Computed values

Formula & Symmetry & Case & Functional & Remark & Result & observed \\
\hline
orthorhombic PtNiGe & Pmmn & Cu replacing Ni (Cu(Ni)), x_Cu = 12.5% & r2SCAN meta-GGA & - & density of states within about 0.4 eV of the Fermi level 0.406 states/eV per atom & - \\
monoclinic Ta3WSi2 & C2 & - & DFT (PBE) & doubtful: the average over energy may be far from the value at the Fermi level itself, and can even change the other way & density of states within about 0.4 eV of the Fermi level 0.637 states/eV per atom & - \\
orthorhombic Ti2CN & Pmmm & Zr replacing Ti (Zr(Ti)) (next to 6 N), x_Zr = 16.7% & DFT-LDA & - & density of states within about 0.4 eV of the Fermi level 0.301 states/eV per atom & - \\
Si5CGe4 & R3m & - & GFN1-xTB (tight binding) & - & density of states within about 0.4 eV of the Fermi level 0.096 states/eV per atom & - \\
orthorhombic Ge2Si5C & Pmm2 & neutral vacant Si site (Va(Si)) (site 3 of 3), 32-atom host supercell & DFT (PBEsol) & - & density of states within about 0.4 eV of the Fermi level 0.195 states/eV per atom & - \\
Ta3Ti & Fm-3m & - & DFT-LDA & - & density of states within about 0.4 eV of the Fermi level 1.608 states/eV per atom & - \\
tetragonal W2CuAl5 & P4/mmm & - & DFT (PBE) & - & density of states within about 0.4 eV of the Fermi level 0.156 states/eV per atom & - \\
B2 FeRh & Pm-3m & - & r2SCAN meta-GGA & - & density of states within about 0.4 eV of the Fermi level 0.646 states/eV per atom; spin polarisation near the Fermi level -76.40 %; largest spin moment on one atom 3.346 μB & ordered moment = 3.1 μB (ordered, for Fe, ferromagnetic phase, approximate) \\
tetragonal AgGa2 & P4/mmm & neutral vacant Ag site (Va(Ag)), 24-atom host supercell & DFT-LDA & - & density of states within about 0.4 eV of the Fermi level 0.377 states/eV per atom & - \\
trigonal TaNb2WC2 & P3m1 & neutral vacant Ta site (Va(Ta)), 24-atom host supercell & DFT-LDA & - & density of states within about 0.4 eV of the Fermi level 0.451 states/eV per atom & - \\
hexagonal NiTe & - & neutral vacant Ni site (Va(Ni)), biaxial ε∥ = +0.5% on (0001), 32 atoms/cell & r2SCAN meta-GGA & - & density of states within about 0.4 eV of the Fermi level 0.603 states/eV per atom & - \\
rhombohedral Ir4SiGe3 & R3 & Sb replacing Si (Sb(Si)), 1-in-4 replacement & vdW-DF-cx & doubtful: the average over energy may be far from the value at the Fermi level itself, and can even change the other way & density of states within about 0.4 eV of the Fermi level 0.252 states/eV per atom & - \\
rhombohedral TiSn2Se6 & R-3 & neutral interstitial Li atom (Li(i)), 36-atom host supercell & PBE+D3(BJ) & - & density of states within about 0.4 eV of the Fermi level 0.408 states/eV per atom & - \\
W2Mo3Si3 & Ibam & - & r2SCAN meta-GGA & - & density of states within about 0.4 eV of the Fermi level 0.552 states/eV per atom & - \\
cubic CaCd3 & Pm-3m & - & DFT (PBE) & doubtful & density of states within about 0.4 eV of the Fermi level 0.513 states/eV per atom & - \\
Ti4Co7Ge6 & Im-3m & neutral Ti vacancy, 34-atom cell & DFT-LDA & - & density of states within about 0.4 eV of the Fermi level 0.653 states/eV per atom & - \\